Task: estimate the HSE06 hybrid DFT result for BiLaLi2S4 (space group P2/m, monoclinic).
Answer: calculated energy gap 2.4 eV

Q: What does HSEsol give for CdCu2GeTe4 (space group I-4, tetragonal) (-4.5% (001) biaxial strain)?
A: The calculated energy gap is 0.3 eV.

Q: What does r2SCAN meta-GGA give for CaMg2Pt (space group Cmcm)?
A: The calculated energy gap is 0.0 eV.

Q: What does AM05 give for NiO2Zn (space group Pmmm, orthorhombic)?
A: The calculated energy gap is 0.5 eV.

Task: estimate the HSE12 result for HfPbS3 (space group R-3, rhombohedral).
Answer: calculated energy gap 2.0 eV

Q: What does HSE06 hybrid DFT give for Cu3Pd5 (space group P4/mmm, tetragonal)?
A: The calculated energy gap is 0.0 eV.

Q: What does SG4 give for K2BaIrO5 (space group Immm) (+1% biaxial strain in the (001) plane, other dimensions held)?
A: The calculated energy gap is 0.0 eV.

Task: estimate the MVS result for Cs2S4SrZn2 (space group C2/m, monoclinic).
Answer: calculated energy gap 3.4 eV

Q: What does GW (G0W0 from HSE06) give for Cs3RhF6 (space group R-3)?
A: The calculated energy gap is 7.0 eV.

Task: estimate the rVV10 result for NbSe4V (space group Pm, monoclinic).
Answer: calculated energy gap 0.0 eV

Task: estimate the HSE03 result for Al4LuPd5 (space group P4/mmm, tetragonal).
Answer: calculated energy gap 0.0 eV

Task: estimate the HSE06 hybrid DFT result for Ag2AuNi (space group P4/mmm, tetragonal) (pressurized to 1.5 GPa).
Answer: calculated energy gap 0.0 eV

Task: estimate the r2SCAN meta-GGA result for Co3Sn2 (space group P4/mmm) (on the lattice of Co3Ga2).
Answer: calculated energy gap 0.0 eV

Q: What does DFT (PBEsol) give for Li2SiSrTe4 (space group I222, orthorhombic)?
A: The calculated energy gap is 0.4 eV.

Task: estimate the revPBE0 result for GeMnRhTi (space group F-43m, cubic).
Answer: calculated energy gap 1.7 eV

Q: What does HSE06 hybrid DFT give for CoGeSr2 (space group R3m, rhombohedral) (+2% strain along the [0001] axis, no transverse cell relaxation)?
A: The calculated energy gap is 0.0 eV.

Task: estimate the HSE06 hybrid DFT result for SSbTe3Y4 (space group Cm, monoclinic).
Answer: calculated energy gap 0.0 eV

Q: What does DFT (PBEsol) give for Cu2GeSb2SiZr2 (space group P-4m2, tetragonal)?
A: The calculated energy gap is 0.0 eV.

Q: What does DD-r2SCANH give for NaC9H7O7 (space group P-1, triclinic) (-1% [001] uniaxial strain)?
A: The calculated energy gap is 6.2 eV.

Task: estimate the DSH result for B2S4Sr (space group R-3, rhombohedral) (+3% (0001) biaxial strain, out-of-plane dimension fixed).
Answer: calculated energy gap 5.0 eV

Q: What does PBEsol+SOC give for AuGaY (space group C2/m, monoclinic)?
A: The calculated energy gap is 0.0 eV.

Q: What does r2SCAN+D3(BJ) give for C13H6Cl2N3O2 (space group P2_1/c, monoclinic) (-4.5% (001) biaxial strain, out-of-plane dimension fixed)?
A: The calculated energy gap is 0.9 eV.

Task: estimate the DD-r2SCANH result for alpha-HgS (pressurized to 1.5 GPa).
Answer: calculated energy gap 2.2 eV
Measurements on HgS (P3121) at ambient pressure find a band gap of 2.1 eV (red form).

Task: estimate the WC result for GaHf2O6Rb (space group P4/mmm, tetragonal) (pressurized to 10 GPa).
Answer: calculated energy gap 1.6 eV